When Si on Zr's site in monoclinic ZrO2 [P21/c] (charge +1, spin 1/2, about C1 symmetry, nucleus: Zr with 7 O at 2.03 to 2.29 Å, 2.12 Å from the atom with the most spin) is calculated with PBEsol on HSE06 geometries (remark: the isotropic part lacks core polarization), the anisotropic component (A∥ − A_iso)/2 of the ⁹¹Zr hyperfine tensor is 0.42 MHz.